First-principles data

According to PBEsol, Pb6ZnSnSe3Te5 (Amm2) has a mean distance from Zn to its 6 nearest neighbours of 2.950 Å.
According to r2SCAN, Mg4Zn2CdO7 (C2/m) has a mean distance from Zn to its 6 nearest neighbours of 2.159 Å and a mean distance from Cd to its 6 nearest neighbours of 2.248 Å.
At the PBEsol level, Mg2ZnO3 (P21/m) shows a mean distance from Zn to its 6 nearest neighbours of 2.137 Å.
According to r2SCAN, Pb10ZnCdTe12 (C2/m) has a mean distance from Zn to its 6 nearest neighbours of 2.991 Å and a mean distance from Cd to its 6 nearest neighbours of 3.104 Å.